First-principles data

crystal  space group  functional  result
AuLa₂Pt₃Si₄  No. 115  DFT (r2SCAN)  La 5d partial density of states at the Fermi level per eV per La atom 0.63; La 4f partial density of states at the Fermi level per eV per La atom 0.098; Pt 5d partial density of states at the Fermi level per eV per Pt atom 0.23; Au 5d partial density of states at the Fermi level per eV per Au atom 0.13; Si 3p partial density of states at the Fermi level per eV per Si atom 0.34
InTi₂Zn  No. 139  DFT (r2SCAN)  Ti 3d partial density of states at the Fermi level per eV per Ti atom 0.41; Zn 3d partial density of states at the Fermi level per eV per Zn atom 0.009; In 5s partial density of states at the Fermi level per eV per In atom 0.003; In 5p partial density of states at the Fermi level per eV per In atom 0.15
Y5AsSe4  Immm  DFT (r2SCAN)  Y 4d partial density of states at the Fermi level per eV per Y atom 0.77; As 4s partial density of states at the Fermi level per eV per As atom 0.006; As 4p partial density of states at the Fermi level per eV per As atom 0.095; Se 4p partial density of states at the Fermi level per eV per Se atom 0.075
Au₂CaPd₆  No. 136  DFT (r2SCAN)  Ca 3d partial density of states at the Fermi level per eV per Ca atom 0.093; Pd 4d partial density of states at the Fermi level per eV per Pd atom 0.94; Au 5d partial density of states at the Fermi level per eV per Au atom 0.20